Calculated properties

Crystal  Symmetry  System  Functional  Ionization energy [eV]
HfNF  F-43m  (110) surface, 16.3 Å film  r2SCAN  5.2